DFT results

We ran DFT-LDA on ScCrO4 [I41/amd] (spins ferromagnetic) (remark: doubtful: it includes the strain energy of another functional's geometry) and found that its formation energy is -2.78 eV per atom.

When Si3NbO8 [Cmmm, No. 65] is calculated with DFT-LDA, the formation energy is -2.32 eV per atom.

We ran r2SCAN meta-GGA on TlGa2 [I4/mmm, No. 139] and found that its formation energy is 0.17 eV per atom.

We ran PBEsol+D3(BJ) on ZnCdO4 [P21/c] (remark: doubtful: it includes the strain energy of another functional's geometry) and found that its formation energy is -0.67 eV per atom.

We ran DFT (PBEsol) on Cs2Zn2SbP [P-6m2] and found that its formation energy is -0.33 eV per atom.

We ran r2SCAN meta-GGA on Ca4SbS2Cl [I4/mmm] and found that its formation energy is -2.04 eV per atom.

When Ta2Re2STe7 [P3m1, No. 156] is calculated with DFT (PBEsol) (remark: doubtful: it includes the strain energy of another functional's geometry), the formation energy is -0.08 eV per atom.

When YLuZr6Cu4 [I4mm, No. 107] is calculated with DFT (PBEsol), the formation energy is -0.11 eV per atom.

When Pd3Sb2 [Ibam, No. 72] is calculated with BEEF-vdW (remark: doubtful: it includes the strain energy of another functional's geometry), the formation energy is -0.39 eV per atom.

When Pd8Pb2Bi [C2/m, No. 12] is calculated with r²SCAN+SOC (remark: doubtful: it includes the strain energy of another functional's geometry), the formation energy is -0.21 eV per atom.

We ran SOGGA on CoNi3S4 [P-43m] and found that its formation energy is -0.42 eV per atom.

We ran PBEsol+D3(BJ) on Pu2Rh2In [P4/mbm] and found that its formation energy is -0.42 eV per atom.

When Zn2Ta3O8 [C2/m, No. 12] is calculated with r2SCAN meta-GGA, the formation energy is -2.36 eV per atom.

We ran WC on HgPbSe [P4/nmm] and found that its formation energy is -0.33 eV per atom.

When Sc4RuPd2Zn [R-3m, No. 166] is calculated with r²SCAN+rVV10, the formation energy is -0.74 eV per atom.

When MgCuAgI4 [Ama2, No. 40] is calculated with HSE06 hybrid DFT, the formation energy is -0.79 eV per atom.